Simulation summary

At the GGA-PBEsol level, purple plague (AuAl2) (space group Fm-3m) shows a lowest zone-center optical phonon frequency (negative if imaginary) of 230.6 1/cm.
At the LDA level, MoTaSTe3 (space group P3m1) shows an average DOS within approximately ±0.2 eV of the Fermi level of 0.646 states/eV per atom.